Simulation summary

r2SCAN+rVV10 gives the reaction P-O + HF → P-F + H-O of one molecule with one P-O bond in phosphorus-doped oxide (PSG) with 1 P per 8 Si (Si₃₂P₄O₇₄ cell) (single representative site, bond length 1.55 Å, bond angle 147° at the leaving O, nearest neighbors 4 O for the attacked P and 1 P and 1 Si for the leaving O) (remark: not checked against measurements; the glass is a bond-switching model) an energy of the pre-reaction complex relative to the gas-phase molecule and the bare glass of -0.67 eV.
r2SCAN on r2SCAN+rVV10 geometries gives the reaction Ti-O + NH3 → Ti-NH2 + H-O of one molecule with one Ti-O bond in amorphous TiO2 (at one 1.82 Å bond picked as typical, with the attacked Ti bonded to 5 O, and the leaving O to 2 Ti at an angle of 146° to the bond) (remark: not checked against measurements; a learned potential made the glass; other bonds change too; the search is unsure in glasses with a metal) an energy of the pre-reaction complex relative to the gas-phase molecule and the bare glass of 1.39 eV.
r2SCAN+rVV10 gives the reaction Si-CH3 + H2O → Si-OH + CH4 of one molecule with one Si-CH3 bond in OSG (SiCOH) with two methyl groups per three Si atoms (modeled as Si₂₇C₁₈O₄₅H₅₄) (site selected as typical, Si–C distance 1.84 Å, first shell of 3 O and 1 C for the attacked Si, 3 H and 1 Si for the leaving C, Si–C–neighbor angles 109°, 110°, 113°) (remark: not checked against measurements; the glass is a bond-switching model) an energy of the pre-reaction complex relative to the gas-phase molecule and the bare glass of -0.43 eV.
PBE0-D3(BJ) on r2SCAN+rVV10 geometries predicts that the reaction Si-C + H2O → Si-OH + H-C of one molecule with one Si-C bond in OSG (SiCOH) with a Si-CH₂-Si to Si-O-Si ratio of 1:3 (Si₃₂C₁₆O₄₈H₃₂ cell) (one bond selected for low ETS, r = 1.86 Å, θ(Si–C–X) = 110°/110°/112°, nearest neighbors of attacked Si: 3 O and 1 C, of leaving C: 2 H and 2 Si) (remark: not checked against measurements; the glass is a bond-switching model) has an energy of the pre-reaction complex relative to the gas-phase molecule and the bare glass of -0.51 eV.